DFT results

r2SCAN gives Pd substituting for As in CdAs2 [I4122] (6.25% Pd) a cell length a of 8.047 Å, a lattice parameter c of 4.681 Å, an avg. dopant–NN distance (4 neighbors) of 2.615 Å and a ΔV_atom/V_atom of -0.663 %.

r2SCAN+rVV10 gives substitutional Ta on the Ni site in dinickel boride (Ni₂B) [I4/mcm] (1 out of 16) an average DOS within approximately ±0.4 eV of the Fermi level of 0.497 states/eV per atom.

r2SCAN gives the (001) surface of potassium uranate (K₂UO₄) [I4/mmm] (d_slab = 6.6 Å) a calculated minimum direct energy gap of 2.293 eV.

PBEsol predicts that a neutral Ge interstitial in La₂Al₂Ge [Cmcm] (pure-element reservoirs, 30-atom supercell) has a defect formation energy of 1.2 eV.

r2SCAN predicts that Hf₃Se₄(001) [C2/m] (d_slab = 11.8 Å) has an average nearest-neighbor distance of 2.580 Å, a height difference between the highest and lowest nuclei in the film of 10.94 Å and a minimum distance between any two atoms of 2.488 Å.

mBEEF predicts that Hf₂Sn(001) [I4/mmm] (d_slab = 14.4 Å) has an average DOS within approximately ±0.2 eV of the Fermi level of 1.147 states/eV per atom.

PBEsol predicts that the (110) surface of Ti4NbRu5 [P4/mmm] (8.7 Å film) has a vacuum work function of 4.6 eV.

PET-OMat-S (machine-learned potential) gives a neutral Hg interstitial in ordered Cd₀.₈Hg₀.₂S₀.₄Se₀.₆ [P1] (pure-element reservoirs, 30-atom supercell) a defect formation energy of 1.9 eV.

PBEsol gives substitutional Sb on the Ni site (site 1 of 2) in CaNi₄O₈ [R3̄m] (6.25% Sb doping) a cell length a of 5.709 Å, a lattice parameter c of 16.40 Å, an avg. dopant–NN distance (6 neighbors) of 1.993 Å and a ΔV_atom/V_atom of 1.104 %.

PBEsol predicts that substitutional Mn on the Ru site in Ba₃Ru₂NiO₉ [P3̄m1] (1 out of 4) (remark: not the ground state) has an average DOS within approximately ±0.4 eV of the Fermi level of 0.447 states/eV per atom, a spin polarization near the Fermi level of 27.61 %, a net μ_spin per cell of 14.18 μB and a maximum local spin moment of 2.441 μB.

HISS gives a neutral vacancy on the Ba sublattice in BaMg₂AuZn [I4mm] (25-atom supercell) an average DOS within approximately ±0.4 eV of the Fermi level of 0.539 states/eV per atom.

PBEsol gives a neutral vacancy on the As sublattice in Y₆SiAs₂Se₃ [C2/m] (pure-element reservoirs, 36-atom supercell) a defect formation energy of 3.7 eV.